Simulation summary

HCl adsorbate on chlorinated P2_1/c HfO2(-111), 2.3 terminal and 6.9 bridging Cl nm⁻², adsorbed as the whole molecule, 0.76 per square nanometre by ωB97M-V//r2SCAN+rVV10 (remark: not checked against measurements) -> electronic adsorption energy ΔE_ads, exothermic negative -0.28 eV
GaEt3 adsorbed on amorphous SiO2 with 4.1 OH per nm², coverage 0.69 per nm², intact by HSE06-D3//r2SCAN+rVV10 (remark: the same calculation in r2SCAN+rVV10 missed its lab check; one small patch, and a learned potential made the glass; the surface is metastable, as it has a lower form) -> electronic adsorption energy ΔE_ads, exothermic negative -0.96 eV
Mn2(CO)10 adsorbate on a hydroxylated α-Al2O3(0001) surface with a bridging OH coverage of 15.3 per nm², adsorbed as the whole molecule, 0.73 per square nanometre by rev-vdW-DF2//r2SCAN+rVV10 (remark: not checked against measurements) -> electronic adsorption energy ΔE_ads, exothermic negative -0.51 eV
acetone adsorbed on Si(100)-(2×1), with one H on each dimer atom, coverage 0.85 per nm², intact by RPBE-D3//r2SCAN+rVV10 (remark: not checked against measurements; at best metastable, as a reacted form is lower in r2SCAN+rVV10) -> electronic adsorption energy ΔE_ads, exothermic negative -0.27 eV